Calculated properties

In$_{3}$GaP$_{4}$ (I2$_{1}$2$_{1}$2$_{1}$, orthorhombic), neutral vacancy on the In sublattice (site 2 of 3), 32-atom supercell, elemental reference states by DFT (r2SCAN) (remark: doubtful: it includes the strain energy of another functional's geometry) → defect formation energy 4.59 eV
Mg2Cd2Se3Te (R3m), (11-20) surface, 10.8 Å film by hybrid DFT (HSE06) → γ$_{surf}$ 0.33 J/m2
In3AlAs4 (Amm2), neutral In-on-Al antisite, 32-atom cell, from the pure elements by DFT (r2SCAN) → defect formation energy 0.34 eV
Sc$_{2}$TeSe (P4/mmm, tetragonal) by hybrid DFT (HSE06) → calculated E$_{gap}$ 0.00 eV
HfZrTaS$_{6}$, As substitutional on S (next to 1 Hf and 2 Zr) in a sheet, on 1 of 18 sublattice sites by DFT (r2SCAN) (remark: doubtful) → mean density of states in a window of roughly ±0.4 eV centred on E$_{F}$ 0.305 states/eV per atom
LaCoPoO6 (P312), neutral He interstitial, 27-atom cell, from the pure elements by MS-PBEl (remark: doubtful: it includes the strain energy of another functional's geometry) → defect formation energy 0.82 eV
Mg$_{3}$Y$_{3}$PdAuCu (P3, trigonal), neutral native Au interstitial, 27-atom supercell, elemental reference states by DFT (r2SCAN) → defect formation energy 0.02 eV
Cs2VF4 (I4/mmm), (001) surface, 21.9 Å film by hybrid DFT (HSE06) (remark: not the ground state) → mean NN distance 2.371 Å, height difference between the highest and lowest nuclei in the film 19.26 Å, shortest interatomic distance 2.069 Å
Co2Ni7 (P-31m), (11-20) surface, 6.4 Å film by HSE12 (remark: doubtful: the run may have ended in a false, metastable or unconverged electronic or spin state) → work function 4.00 eV
Ni$_{4}$AuGa$_{3}$ (P4/mmm, tetragonal), neutral Ni antisite on the Ga site (site 2 of 3), cell size N$_{atoms}$ = 32 by hybrid DFT (HSE06) → mean density of states in a window of roughly ±0.4 eV centred on E$_{F}$ 0.375 states/eV per atom
HfTiMn$_{4}$ (F$\bar{4}$3m, cubic), neutral Mn antisite on the Hf site, cell size N$_{atoms}$ = 24 by DFT (r2SCAN) (remark: doubtful: two programs disagree under PBEsol) → mean density of states in a window of roughly ±0.4 eV centred on E$_{F}$ 0.810 states/eV per atom, net spin magnetic moment per cell 20.97 Bohr magnetons, highest spin magnetic moment among all atomic sites 3.515 Bohr magnetons
RbCl2F (P4/mmm) by PET-MAD-S 1.6 (machine-learned potential) → lowest zone-center optical phonon frequency (negative if imaginary) 64.63 1/cm
MgSe (Cm, monoclinic) by DFT (r2SCAN) → reciprocal of the direction-averaged inverse hole effective mass 0.619 m_0
NbTi$_{3}$O$_{8}$ (Cm, monoclinic), P substitutional on O (site 3 of 8), on 1 of 24 sublattice sites by OFR2 → mean density of states in a window of roughly ±0.4 eV centred on E$_{F}$ 0.406 states/eV per atom
Ti$_{4}$Mo$_{3}$(110) slab (C2/m, monoclinic), 8.0 Å thick by HSEsol → work function 3.50 eV
Ta$_{2}$WMoS$_{8}$ (P3m1, trigonal), As substitutional on S (site 6 of 8), on 1 of 32 sublattice sites by optB86b-vdW → mean density of states in a window of roughly ±0.4 eV centred on E$_{F}$ 0.428 states/eV per atom
CaFe$_{6}$Ge$_{6}$ (P6/mmm, hexagonal), Pt substitutional on Fe, on 1 of 18 sublattice sites by DFT (r2SCAN) (remark: doubtful: the run may have ended in a false, metastable or unconverged electronic or spin state) → mean density of states in a window of roughly ±0.4 eV centred on E$_{F}$ 0.574 states/eV per atom, electron spin polarization in an energy window around E$_{F}$ 3.13 %, net spin magnetic moment per cell 1.19 Bohr magnetons, highest spin magnetic moment among all atomic sites 2.305 Bohr magnetons
BeO (P42/mnm), Si substituting for Be, 1 in 16 by DFT-PBEsol → substitutional energy 5.90 eV
RhCo(110) slab (I4$_{1}$/amd, tetragonal), 6.4 Å thick by DFT-PBEsol → mean density of states in a window of roughly ±0.2 eV centred on E$_{F}$ 1.752 states/eV per atom, electron spin polarization in an energy window around E$_{F}$ -7.61 %, highest spin magnetic moment among all atomic sites 1.931 Bohr magnetons
CoPd(10$\bar{1}$0) slab (P$\bar{3}$m1, trigonal), 4.6 Å thick by DFT-PBEsol (remark: doubtful: the cells may differ in a second way, such as a distortion that only some of them made, so their differences needn't come from the stated change) → work function 5.07 eV
CaIrP(001) slab (P2$_{1}$3, cubic), 12.3 Å thick by vdW-DF3-opt2 → mean density of states in a window of roughly ±0.2 eV centred on E$_{F}$ 0.493 states/eV per atom
YZrCo2 (P4/mmm), (110) surface, 6.8 Å film by DFT (r2SCAN) (remark: doubtful) → net magnetic moment μ 0.32 μB/atom
YIr$_{2}$P$_{2}$(100) slab (P4/nmm, tetragonal), 8.2 Å thick by r2SCAN+D3(BJ)-ATM → work function 4.22 eV
Zr$_{4}$FeGa(110) slab (P4/mcc, tetragonal), 4.6 Å thick by HISS → mean density of states in a window of roughly ±0.2 eV centred on E$_{F}$ 0.893 states/eV per atom